Calculated properties

We ran optB88-vdW//rev-vdW-DF2 on surface decomposition of SiHCl$_{3}$* to SiCl$_{3}$* + H* on the Si termination of tetragonal-phase WSi$_{2}$(112) (remark: not checked against measurements) and found that its reaction energy (each species adsorbed separately) is -1.28 eV.

When Cl transfer from adsorbed SiCl$_{2}$F to the Ni/Si-terminated NiSi(010) surface (unit cell with b < a < c) to give SiClF* and Cl* is calculated with RPBE//rev-vdW-DF2 (remark: not checked against measurements), the reaction energy (each species adsorbed separately) is -0.59 eV.

We ran RPBE//r2SCAN+rVV10 on the reaction Cl* + H* → HCl(g) (recombinative desorption) at neighbouring atoms of two dimers in one row (Si-Cl and Si-H) on otherwise clean Si(001)-2×1, with one Ga atom as the first atom's partner in its dimer (2.36 nm² cell) (remark: not checked against measurements) and found that its reaction energy (to the separated products) is 2.30 eV, its reaction energy (to the adsorbed products, before desorption) is 2.25 eV and its desorption energy of the gaseous product is 0.05 eV.

We ran r2SCAN+rVV10//rev-vdW-DF2 on CH$_{4}$(a) → CH$_{3}$(a) + H(a) on the Al-terminated (100) face of RuAl (remark: not checked against measurements) and found that its reaction energy (each species adsorbed separately) is 0.25 eV.